Computed values

With r2SCAN, we obtain for the (001) surface of Sm4RhCu3 (space group Pmm2) (remark: on the first side of (001), nearest to Sm, at a higher saddle than the lowest, with the bond at 1.27 Å) a transition-state energy for splitting CO2 in r2SCAN of -2.15 eV.
With r2SCAN, we obtain for PdCa4O6 (space group R-3c, No. 167) a volume of 12.6 Å³ per atom.
With r²SCAN+rVV10, we obtain for ZnHgSe2 (space group R3m, No. 160) a shear modulus of 19 GPa and a Young's modulus of 51 GPa.
Calculations on In2O5P (space group P-1, No. 2) with derived from HSE06, and from the study of doping limits (r²SCAN, against HSE06's band edges) yield a span between the two doping limits of 2.34 eV.
With r2SCAN, we obtain for Bi4O7 (space group P-1) a shear modulus of 41 GPa and a Young's modulus of 105 GPa.
With r²SCAN+U, we obtain for La2NiRuO6 (space group P21/c) a shear modulus of 53 GPa and a Young's modulus of 144 GPa.
Calculations on Mg2Ge3O8 (space group R-3m, No. 166) with HSE06 with spin-orbit coupling where it matters, at 300 K yield a density-of-states mass of the electrons in HSE06 of 0.33 mₑ.
Calculations on SrCaPb (space group Pnma) with HSE06 yield a calculated least direct gap of 0.65 eV and a calculated band gap with spin-orbit coupling of 0.43 eV.
Calculations on Ba2PaP3 (space group C2/m) with r2SCAN yield a net moment of 0.00 μB per atom.
With r2SCAN, we obtain for Zr8Hf7CuO32 (space group I-42m, No. 121) a density of 7.99 g/cm³, an energy above competing phases of 88 meV/atom and a cohesive energy of 7.33 eV/atom.
With r2SCAN, we obtain for In3Li8 (space group R-3m, No. 166) a calculated band gap of 0.00 eV.
With r2SCAN, we obtain for Mg8B56C (space group Pmm2, No. 25) (no spin) a density of 2.62 g/cm³ and a cohesive energy of 5.77 eV/atom.